Simulation summary

## a free-standing (011) film of 8 cation layers cut from polar orthorhombic (Pca21) HfO2, polar axis c, with 3 H2O taken up on each face per 37 Å² cell
r²SCAN+rVV10 results
remark: not checked against measurements; sensitive to the arrangement of H; the k-mesh can miss a band edge
E_vac − E_CBM(bulk) at the positive polar face: 0.42 eV
electron affinity E_vac − EC (bulk EC, surface with negative bound polarization charge): 2.92 eV

## a free-standing (100) film of 6 cation layers cut from antipolar orthorhombic (Pbca) ZrO2, indexed on a 10.1 × 5.3 × 5.1 Å cell, with 1 HF taken up on each face per 27 Å² cell
one-shot HSE06 on r²SCAN+rVV10 orbitals and geometries results
remark: not checked against measurements; sensitive to the arrangement of H; the k-mesh can miss a band edge
χ (bulk CBM, two-surface average): 3.50 eV

## unsupported (010) nanosheet comprising 4 cationic layers of orthorhombic Pbcn-Hf0.5Zr0.5O2, indices based on a 4.9 × 5.7 × 5.2 Å unit cell, layered Hf/Zr ordering, bare surfaces
one-shot HSE06 on r²SCAN+rVV10 orbitals and geometries results
remark: not checked against measurements; the k-mesh can miss a band edge
electron affinity from the bulk band edge for the surface with the higher vacuum level: 2.32 eV
Eea relative to the bulk conduction-band edge (face with the lower vacuum energy): 2.16 eV